When the (100) MgLaSn surface (P4/nmm, #129) (18.4 Å film) is calculated with optB88-vdW, the work function is 3.13 eV.
We ran rev-vdW-DF2 on a 2D slab of Hf2VS2Se4 (Cm, #8) (2 layers) and found that its work function is 5.73 eV.
When the (110) Pt8Pd surface (I4/mmm, #139) (5.9 Å film) is calculated with BEEF-vdW, the work function is 5.84 eV.
We ran HSE06 on the (010) surface of WMoSiGe3 (Cm) (8.2 Å film) and found that its work function is 4.86 eV.
We ran SOGGA on the (110) surface of Y2AuAg3 (P4mm) (5.2 Å film) and found that its work function is 3.37 eV.
We ran HISS on the (110) surface of RuPt8 (I4/mmm) (5.9 Å film) and found that its work function is 5.87 eV.
When the (10-10) CaCu2Al surface (P63/mmc, #194) (3.6 Å film) is calculated with PBEsol, the work function is 3.07 eV.
We ran HISS on the (110) YSc4Pd5 surface (P4/mmm, #123) (7.0 Å film) and found that its work function is 3.54 eV.
We ran PBEsol+SOC on the (010) GdRu2B2 surface (Fddd, #70) (6.7 Å film) and found that its work function is 4.26 eV.
We ran r²SCAN on the (010) Pd3Ni2 surface (C2/c, #15) (13.1 Å film) and found that its work function is 4.53 eV.
We ran r²SCAN on a (0001)-cut slab of Cu2Sn3 (about 13 Å thick, with Al for the outermost Sn) and found that its work function is 4.18 eV.
When the (11-20) Ti4GaAlN2 surface (P-6m2, #187) (4.5 Å film) is calculated with PBEsol, the work function is 3.68 eV.
We ran r²SCAN on the (10-10) LiYbCu2P2 surface (P-3m1, #164) (3.4 Å film) and found that its work function is 4.29 eV.
We ran r²SCAN on the (100) BaIrSnGe surface (P4/nmm, #129) (10.5 Å film) and found that its work function is 2.82 eV.
When the (100) CaCoNiSi2 surface (I-4m2, #119) (5.8 Å film) is calculated with HSE06, the work function is 3.93 eV.
We ran HSE06+D3(BJ) on a 2D slab of TaWMoSe6 (Cm, #8) (1 layer) and found that its work function is 5.47 eV.